| Crystal | System | Theory | Remark | Result |
|---|---|---|---|---|
| the reaction Ti(CH3)Cl3* → Ti(CH2)Cl3* + H* on Si-terminated C54-TiSi2(111) precovered with 5.9 I per nm² | 1.36 nm² cell | rev-vdW-DF2 | the layer has a lower arrangement that the search missed; the surface itself rearranges | C-H distance in the transition state (breaking bond) 1.66 Å; magnitude of the transition state's imaginary frequency (rigid slab) 786 cm-1; net Bader charge on the adsorbate in the transition state -0.90 e; zero-point correction to the forward barrier -0.15 eV |
| the reaction Ni(CH2CHCH2)2* → Ni(CH2CHCH2)(CH2CCH2)* + H* on Ni-terminated δ-Ni2Si(100) (axes b < a < c) precovered with 8.6 SiCl per nm² | 1.05 nm² cell | rev-vdW-DF2 | the layer has a lower arrangement that the search missed; the surface itself rearranges; the layer rearranges into a higher form than its reference, and a lower one may exist; the barrier may be too low, as DFT didn't follow the whole path | C-H distance in the transition state (breaking bond) 1.54 Å; magnitude of the transition state's imaginary frequency (rigid slab) 228 cm-1; zero-point correction to the forward barrier -0.15 eV |
| Ir(CH2CHCH2)3* + O* → Ir(CH2CHCH2)2(CH2CCH2)* + OH* over Ir(111) at an O precoverage of 5.0 per nm² | in-plane cell area 1.61 nm² | rev-vdW-DF2 | - | C-H distance in the transition state (breaking bond) 1.36 Å; H-O distance in the transition state (forming bond) 1.35 Å; magnitude of the transition state's imaginary frequency (rigid slab) 1309 cm-1; net Bader charge on the adsorbate in the transition state -0.23 e; zero-point correction to the forward barrier -0.11 eV |
| reaction chd* → cyclo[CH2CHCHCHCHCH]* + H* on Ru(0001) precovered with 1.9 (MeCp) per nm² | 1.59 nm² cell, chd: 1,3-cyclohexadiene | rev-vdW-DF2 | - | C-H distance in the transition state (breaking bond) 1.37 Å; magnitude of the transition state's imaginary frequency (rigid slab) 491 cm-1; net Bader charge on the adsorbate in the transition state -0.49 e; zero-point correction to the forward barrier -0.12 eV |